Computed values

With DFT (PBEsol), we obtain for HfTa2MoW2C6 (Pm) a DOS within ~0.4 eV of EF of 0.378 states/eV per atom.
Calculations on titanium niobium boride (TiNbB2) (Amm2) with rev-vdW-DF2 yield a DOS within ~0.4 eV of EF of 0.429 states/eV per atom.